Computed values

Compound, Symmetry, Case, Functional, me* [m₀], expt.
CsPbI2Br perovskite, P4/mmm, -, r²SCAN, 0.19, -
zinc-blende GaAs, F4̄3m, "-2.4% biaxial strain parallel to (001), zero out-of-plane strain", GGA-PBE, 0.03, unstrained GaAs (F-43m): electron mass = 0.07 m_e (band edge)